## O₆ScY₃ in Cmc2₁, interstitial O (Oᵢ)
r2SCAN with HSE06 band edges results
number of unpaired electrons (q = +2): 0.00
number of unpaired electrons (q = +1): 1
number of unpaired electrons (q = 0): 0.00
number of unpaired electrons (q = -1): 1
number of unpaired electrons (q = -2): 0.00

## Ba2ZrTiO6 in Fm-3m, neutral Ba vacancy, Ba-rich
r²SCAN results
defect formation energy: 9.5 eV

## Mg2GeSe4 in Pnma, Mg vacancy, site 4c at 0.23 0.25 0.5, in the growth that favours it most
r2SCAN with HSE06 band edges results
remark: further charges may be stable
charge-state +4 formation energy (E_F at the VB maximum): 1.46 eV
charge-state +3 formation energy (E_F at the VB maximum): 1.17 eV
charge-state +2 formation energy (E_F at the VB maximum): 1.08 eV
charge-state 0 formation energy (E_F at the VB maximum): 1.83 eV
charge-state -1 formation energy (E_F at the VB maximum): 2.62 eV
charge-state -2 formation energy (E_F at the VB maximum): 3.61 eV

## Al₄BaO₇ in Pnma
r2SCAN with HSE06 band edges results
remark: only lower bounds
depth of the n-type pinning level below E_C: -0.05 eV

## Se₂Si in P2₁/c, substitutional B impurity at the Si site (B(Si)), on the 4e position, fractional coordinates 0.16, 0.15, 0.28
r2SCAN+rVV10 with HSE06 band edges results
remark: further charges may be stable
spectral width of the emission at T = 300 K (e⁻ capture, initial q = 0): 0.43 eV

## Ba₆Nb₄O₁₈Sn in R-3m, (10-17) surface plane, BaO-terminated, with O, BaO, BaO and Ba beneath and, on the other side, BaO-terminated, with O and Ba beneath
r²SCAN results
mean E_surf: 1.01 J m-2
energy of occupied surface states above the valence band maximum: 0.41 eV
lowest empty surface level below the bottom of the conduction band: 0.46 eV
tensile surface stress averaged over both faces and all in-plane directions: 1.9 N/m

## ordered Hg₀.₅Cd₀.₅S in Pmn2₁, interstitial S (Sᵢ)
r2SCAN+rVV10 with HSE06 band edges results
remark: further charges may be stable
number of unpaired electrons (q = +3): 1
number of unpaired electrons (q = +1): 1
number of unpaired electrons (q = 0): 0.00

## Ba₄NbO₁₂Rh₃ in R-3m, dilute Cu dopant
r²SCAN results
remark: it replaces Rh
solute relaxation volume: 0.4 Å³ per solute atom
impurity magnetic moment: 0.9 Bohr magnetons

## Sr2ZnBiN in P21/m, (10-1) surface, ending in Bi over Sr
r2SCAN+rVV10 results
surface energy: 0.8 J m-2

## CdGe₂Y₂ in P4/mbm, (110) surface plane, terminated by a half-occupied layer of Cd, with Y beneath
r²SCAN results
surface energy: 1.2 J m-2

## EuPd₂Sb₂ in P4/nmm, (100) surface plane, EuPd₂Sb₂-terminated, with EuPd₂Sb₂ beneath
r²SCAN results
E_vac − E_F: 4.2 eV

## Cr(SO4)F in C2/c, (001) surface, ending in half a plane of Cr over O
r2SCAN+U results
surface energy: 1.1 J m-2

## Bi₂INdO₄ in P4/mmm, antisite I on the O sublattice (I(O)), at the chemical potential limit most favorable to the defect
r2SCAN with HSE06 band edges results
formation energy for E_F in the middle of the band gap: 3.95 eV

## Ga₄Pt₂Sc₃ in C2/m, (31-3) surface plane, Ga4Pt2Sc3-terminated, with Ga4Pt2Sc3 beneath
r²SCAN results
surface energy: 1.7 J m-2

## CdCu₂GeS₃Se in Cm, interstitial H (Hᵢ)
HSE06 results
transition level (+/-) above E_v: 1.22 eV
transition level (+/-) below E_c: 0.19 eV

## Br₃V in P-1
r2SCAN+U+rVV10 results
geometric thickness of one layer (without vdW radii): 2.95 angstrom
centre-to-centre layer separation in the crystal: 6.15 angstrom
minimum interatomic separation between neighbouring layers: 3.81 angstrom

## AgCl₃Cs₂ in Pnma, (001) surface plane, Cs-terminated, with Cl beneath
r2SCAN+rVV10 results
surface relaxation Δz of the outer Cs atoms (relative to the slab center, outward positive): -0.30 angstrom

## perovskite GeO₃Sr, (211) surface plane, terminated by a half-occupied layer of O, with SrGeO beneath, from the bulk band edges
HSE06 results
electron affinity (EA): 5.5 eV

## monoclinic HfO2 in P21/c, Ba on Hf's site next to Mg on Hf's site
HSE06 results
remark: the host may rearrange around Ba_Hf–Mg_Hf(-2)
transition level (2-/4-) above E_v: 2.64 eV
transition level (2-/4-) below E_c: 3.04 eV

## BaIn₄Ir in Pmma, neutral vacancy on the Ir sublattice (V(Ir)), at the Ir-rich extreme
r²SCAN results
defect formation energy: 1.2 eV

## Be₅Pd in F-43m, (110) surface plane, terminated by 2 Be, with PdBe₃ beneath
r²SCAN results
E_vac − E_F: 4.0 eV

## zinc-blende Si₀.₅Ge₀.₅ in F-43m, substitutional Sb impurity at the Si site neighboring a substitutional Sb impurity at the Si site (Sb(Si)–Sb(Si)), ordered alloy
HSE06 results
total magnetisation (charge state +2): 0 Bohr magnetons

## GeS₃Sr in C2/m, (100) surface plane, Sr-terminated, with 2 S beneath, from the bulk band edges
HSE06 results
electron affinity (EA): 3.9 eV

## C₄Y₃ in P4/mnc, (100) surface plane, Y3C3-terminated, with 2 C, Y3C3, C4Y3, Y3C3, 2 C, Y3C3, Y3C3, 2 C, Y3C3, C4Y3, Y3C3, 2 C, Y3C3 and 2 Y beneath
r²SCAN results
E_vac − E_F: 2.7 eV

## OZn, diffusion of interstitial Pt, charge state 0
r²SCAN results
barrier to migration along the (0 0 1) plane: 1.29 eV
upper bound to the energy barrier for migration in three dimensions: 1.34 eV

## B2 TiRu in Pm-3m, (111) surface, ending in Ru over Ti and, on the other side, ending in Ti over Ru
r²SCAN results
mean E_surf: 3.12 J m-2
tensile surface stress averaged over both faces and all in-plane directions: 2.2 N/m

## Nb3In in Pm-3n, (110) surface, ending in In over Nb
r²SCAN results
E_vac − E_F: 4.5 eV

## ordered Cd₀.₈Zn₀.₂Te in R3m, vacancy on the Zn sublattice (V(Zn))
HSE06 results
remark: further charges may be stable
transition level (2+/0) above E_v: 0.16 eV
transition level (2+/0) below E_c: 1.41 eV
transition level (0/2-) above E_v: 0.56 eV
transition level (0/2-) below E_c: 1.01 eV

## CdZn2Te3 in Cc, Al on Zn's site, site 4a at 0.0 0.42 0.0
DD-RSH-CAM results
remark: further charges may be stable
transition level (+/-) above E_v: 2.40 eV
transition level (+/-) below E_c: 0.05 eV

## CdCu₂GeS₂Te₂ in C2, substitutional N impurity at the Te site (N(Te))
r2SCAN with HSE06 band edges results
acceptor ionization energy (0/-): 0.04 eV
acceptor level (0/-) below E_c: 1.01 eV

## BiFeMnO₆Sr in R3, (11-20) surface plane, terminated by 2 O, with O beneath, from the bulk band edges
r2SCAN+U results
electron affinity (EA): 4.9 eV

## O₃W in Pm-3m
r²SCAN results
formation enthalpy: -2.3 eV/atom
experiment: formation enthalpy = -843 kJ/mol, or -2.18 eV/atom (ReO3 type)